Computed values

Li3MnSiO4(CO3) (P21/m) by r2SCAN+U -> electron mass (along b) 2.8 m_e, electron mass (at 15° from the normal to the bc plane) 29 m_e, electron mass (at 15° from c) 42 m_e
C₁₆H₁₅N₃O₅ (P-1, No. 2) by r2SCAN+rVV10 -> electron mass (along [1−10]) 6.7 m_e, electron mass (along [110]) 13 m_e
C₈H₁₂CdN₆O₄S₂ (P2₁/c, No. 14) by r2SCAN+rVV10 -> electron mass (along a) 2.2 m_e, electron mass (normal to the ab plane) 5.8 m_e, electron mass (along b) 6.4 m_e
CsFeInCl₆ (C2, No. 5) by r2SCAN+U+rVV10 -> electron mass (at 2° from a) 5.2 m_e, electron mass (along b) 15 m_e, electron mass (at 2° from the normal to the ab plane) 39 m_e
Cs₂Ca₂BiAs (P4mm, No. 99) by r2SCAN+rVV10 -> electron mass (in the ab plane) 0.21 m_e, electron mass (along c) 0.25 m_e
KAgPO₄ (Pna2₁, No. 33) by r²SCAN -> electron mass (along c) 0.82 m_e, electron mass (along a) 18 m_e, electron mass (along b) 28 m_e
IrSCl (P3m1, No. 156) by r2SCAN+rVV10 -> electron mass (in the ab plane) 1.6 m_e, electron mass (along c) 1.2 m_e
Mg(NH₃)(H₅BN)₂ (magnesium amidoborane monoammoniate) (P2₁/c, No. 14) by r2SCAN+rVV10 -> electron mass (at 16° from the normal to the ab plane) 0.82 m_e, electron mass (along b) 1.6 m_e, electron mass (at 16° from a) 4.5 m_e
RbTl2MgF5 (Immm) by r²SCAN -> electron mass (along a) 0.43 m_e, electron mass (along b) 0.64 m_e, electron mass (along c) 1.8 m_e
MgRu₂O₆ (P4₂/mnm, No. 136) by r²SCAN -> electron mass (in the ab plane) 0.94 m_e, electron mass (along c) 1.1 m_e
VTe₄ (P4/mcc, No. 124) by r2SCAN+rVV10 -> electron mass (in the ab plane) 0.34 m_e, electron mass (along c) 1.8 m_e
InGeTe₃ (P-31m, No. 162) by r2SCAN+rVV10 -> electron mass (in the ab plane) 0.43 m_e, electron mass (along c) 0.33 m_e
MnUSe3 (Cmcm) by r²SCAN -> electron mass (along a) 3.0 m_e, electron mass (along b) 6.1 m_e, electron mass (along c) 8.7 m_e
C₁₄H₁₆Cl₂PtS₂ (P-1, No. 2) by r2SCAN+rVV10 -> electron mass (at 22° from the normal to the bc plane) 1.9 m_e, electron mass (at 10° from [01−1]) 2.8 m_e, electron mass (at 8° from [111]) 17 m_e
ordered ZnBr₁.₅Cl₀.₅ (Pmm2, No. 25) by r2SCAN+rVV10 -> electron mass (along b) 0.30 m_e, electron mass (along a) 0.33 m_e, electron mass (along c) 0.35 m_e
Ca10(PO4)6S (P-3) by r²SCAN -> electron mass (in the ab plane) 1.4 m_e, electron mass (along c) 0.60 m_e